formula; case; functional; remark; E_CBM - E(−/2−) [eV]; E(0/2−) - E_VBM [eV]; E(−/2−) - E_VBM [eV]
O_i in amorphous InGaZnO4; site forming a peroxide in charge state 0, one O bonded to Ga (1.88 Å) and Zn (2.07 Å), the other to two Zn (2.00 and 2.22 Å); HSE06 (relaxed in HSE06); "a learned potential made the glass; not checked against measurements, and a related check on crystals missed; one site in one model; includes a lasting rearrangement of the glass"; 1.55; 1.54; 1.09